Computed values

crystal & method & calculated band gap [eV] \\
\hline
zinc-blende ZnPo & hybrid DFT (HSE06) & 0.41 \\